Task: estimate the r2SCAN result for the Zn3BeS4(100) surface (I-42m) (10.5 Å slab).
Answer: calculated minimum direct band gap 1.801 eV

Task: estimate the vdW-DF-C09 result for the GaIn2P2Sb(010) surface (Imm2) (18.8 Å slab).
Answer: calculated minimum direct band gap 0.643 eV

Task: estimate the HSE12s result for the half-Heusler IrZrAs(110) surface (F-43m) (17.2 Å slab).
Answer: calculated minimum direct band gap 0.367 eV

Task: estimate the HSE06 result for the InCaCsBr6(11-20) surface (P312) (10.8 Å slab).
Answer: calculated minimum direct band gap 3.591 eV

Q: What does HISS give for the GaInS2(100) surface (P21/m) (12.7 Å slab)?
A: The calculated minimum direct band gap is 2.290 eV.

Task: estimate the HSE06 result for the Zn2Cd2MgS5(100) surface (Imm2) (7.9 Å slab).
Answer: calculated minimum direct band gap 3.025 eV

Q: What does HSEsol give for the (11-20) surface of InGa4N2As3 (R3m) (7.4 Å film)?
A: The calculated minimum direct band gap is 1.614 eV.

Task: estimate the HSE06 result for the K2HSBr(010) surface (P21/m) (14.4 Å slab).
Answer: calculated minimum direct band gap 4.098 eV

Q: What does MS0 give for a film, in (100) orientation, of CuAsSe2 (thickness: approx. 8 Å, indexing: ordered cell, substitution: Sb for outermost As)?
A: The calculated minimum direct band gap is 0.726 eV.

Task: estimate the HISS result for the CuYS2(001) surface (P212121) (18.5 Å slab).
Answer: calculated minimum direct band gap 2.520 eV

Q: What does HSEsol give for a 2D form of Sb6S3Se2Te4 (Cm) (2-layer)?
A: The calculated minimum direct band gap is 0.800 eV.

Q: What does optPBE-vdW give for the (010) surface of BaBi2O6 (Fddd) (4.0 Å film)?
A: The calculated minimum direct band gap is 1.566 eV.
Experiment gives bulk BaBi2O6 (PbSb2O6 type, P-31m) a band gap of 1.93 eV.

Task: estimate the HSE06 result for the AlGa2InP4(11-20) surface (P3m1) (3.9 Å slab).
Answer: calculated minimum direct band gap 2.882 eV

Q: What does vdW-DF-cx give for the ZrSrSe3(010) surface (Pnma) (3.9 Å slab)?
A: The calculated minimum direct band gap is 1.614 eV.

Task: estimate the HSE06@PBE result for SnO2 (P-3m1).
Answer: calculated minimum direct band gap 3.590 eV
Measurements on SnO2 (P42/mnm) find a band gap of 3.5 eV (approximate).

Task: estimate the BEEF-vdW result for the Zn2NI(100) surface (Pnma) (9.5 Å slab).
Answer: calculated minimum direct band gap 1.250 eV